1. Sr2CN2I2 (No. 12): HSE06 calculated band gap Eg 5.00 eV
2. C18H26CuN4O4S2 (No. 2): HSE06 calculated band gap Eg 3.83 eV
3. MoTl4F7 (No. 12): HSE06 calculated band gap Eg 2.90 eV
4. Np2NCl3 (C2/m): r²SCAN+U calculated band gap Eg 1.07 eV
5. Rb2TlAlSb2 (Ibam): HSE06 calculated band gap Eg 0.36 eV
6. CrBaRbH6 (No. 216): r²SCAN calculated band gap Eg 3.25 eV
7. AuCeRbS3 (No. 63): HSE06 calculated band gap Eg 1.75 eV
8. IrRh5Zr2 (No. 55): r²SCAN calculated band gap Eg 0.00 eV